## EtCpH adsorbed on Ni/Si-terminated NiSi(010) (axes b < a < c), EtCpH: 1-ethylcyclopentadiene
detailed balance with unit sticking on r²SCAN+rVV10//rev-vdW-DF2 results
remark: the same calculation in rev-vdW-DF2 missed its lab check on binding energies
log10(k<sub>des</sub>/s⁻¹) at 200 °C: -10.3
log10(k<sub>des</sub>/s⁻¹) at 300 °C: -5.2
log10(k<sub>des</sub>/s⁻¹) at 400 °C: -1.6

## HI on Mo/N-terminated β-Mo<sub>2</sub>N(001)
detailed balance with unit sticking on optB88-vdW//rev-vdW-DF2 results
remark: the same calculation in rev-vdW-DF2 missed its lab check on binding energies
log10(k<sub>des</sub>/s⁻¹) at 200 °C: 6.4
log10(k<sub>des</sub>/s⁻¹) at 300 °C: 7.8
log10(k<sub>des</sub>/s⁻¹) at 400 °C: 8.8

## Mo(111) with adsorbed cyclo-C(CHCH<sub>2</sub>)CHCHCHCHCH
detailed balance with unit sticking on RPBE//rev-vdW-DF2 results
remark: the same calculation in rev-vdW-DF2 missed its lab check on binding energies
log10(k<sub>des</sub>/s⁻¹) at 200 °C: 6.3
log10(k<sub>des</sub>/s⁻¹) at 300 °C: 8.6
log10(k<sub>des</sub>/s⁻¹) at 400 °C: 10.1

## NbH3Cp2 adsorbed on Si-terminated NbSi2(10-12)
detailed balance with unit sticking on rev-vdW-DF2 results
remark: this method missed its lab check on binding energies
log10(k<sub>des</sub>/s⁻¹) at 200 °C: 2.1
log10(k<sub>des</sub>/s⁻¹) at 300 °C: 4.8
log10(k<sub>des</sub>/s⁻¹) at 400 °C: 6.6

## Ir(111) with adsorbed CH<sub>2</sub>CHI
detailed balance with unit sticking on r²SCAN+rVV10//rev-vdW-DF2 results
remark: the same calculation in rev-vdW-DF2 missed its lab check on binding energies; some starts fell apart, so it may be short-lived
log10(k<sub>des</sub>/s⁻¹) at 200 °C: -5.3
log10(k<sub>des</sub>/s⁻¹) at 300 °C: -1.3
log10(k<sub>des</sub>/s⁻¹) at 400 °C: 1.5

## SiI<sub>2</sub> on Co/Si-terminated CoSi<sub>2</sub>(110)
detailed balance with unit sticking on optB88-vdW//rev-vdW-DF2 results
remark: the same calculation in rev-vdW-DF2 missed its lab check on binding energies; an adsorbate has partly split
log10(k<sub>des</sub>/s⁻¹) at 200 °C: -9.4
log10(k<sub>des</sub>/s⁻¹) at 300 °C: -4.8
log10(k<sub>des</sub>/s⁻¹) at 400 °C: -1.6

## CH<sub>3</sub>NH<sub>2</sub> on Co/Si-terminated CoSi(100)
detailed balance with unit sticking on rev-vdW-DF2 results
remark: this method missed its lab check on binding energies
log10(k<sub>des</sub>/s⁻¹) at 200 °C: 2.4
log10(k<sub>des</sub>/s⁻¹) at 300 °C: 4.9
log10(k<sub>des</sub>/s⁻¹) at 400 °C: 6.6

## cyclo[CH2CH2CH2CHCH] adsorbed on Al-terminated γ-TiAl(110)
detailed balance with unit sticking on rev-vdW-DF2 results
remark: this method missed its lab check on binding energies
log10(k<sub>des</sub>/s⁻¹) at 200 °C: 11.0
log10(k<sub>des</sub>/s⁻¹) at 300 °C: 11.8
log10(k<sub>des</sub>/s⁻¹) at 400 °C: 12.3

## NHNH adsorbed on Rh(111)
detailed balance with unit sticking on rev-vdW-DF2 results
remark: this method missed its lab check on binding energies
log10(k<sub>des</sub>/s⁻¹) at 200 °C: -3.7
log10(k<sub>des</sub>/s⁻¹) at 300 °C: -0.1
log10(k<sub>des</sub>/s⁻¹) at 400 °C: 2.4

## RuF₃ adsorbate on RuAl(100), Al-terminated
detailed balance with unit sticking on r²SCAN+rVV10//rev-vdW-DF2 results
remark: the same calculation in rev-vdW-DF2 missed its lab check on binding energies; some starts fell apart, so it may be short-lived
log10(k<sub>des</sub>/s⁻¹) at 200 °C: -47.1
log10(k<sub>des</sub>/s⁻¹) at 300 °C: -35.5
log10(k<sub>des</sub>/s⁻¹) at 400 °C: -27.5

## Ru(0001) with adsorbed cyclo-CH<sub>2</sub>CH<sub>2</sub>CH<sub>2</sub>CH<sub>2</sub>CHCH
detailed balance with unit sticking on rev-vdW-DF2 results
remark: this method missed its lab check on binding energies
log10(k<sub>des</sub>/s⁻¹) at 200 °C: 1.4
log10(k<sub>des</sub>/s⁻¹) at 300 °C: 4.2
log10(k<sub>des</sub>/s⁻¹) at 400 °C: 6.1

## N2 adsorbed on Mo/Si-terminated tetragonal MoSi2(110)
detailed balance with unit sticking on optB88-vdW//rev-vdW-DF2 results
remark: the same calculation in rev-vdW-DF2 missed its lab check on binding energies
log10(k<sub>des</sub>/s⁻¹) at 200 °C: 5.3
log10(k<sub>des</sub>/s⁻¹) at 300 °C: 7.0
log10(k<sub>des</sub>/s⁻¹) at 400 °C: 8.2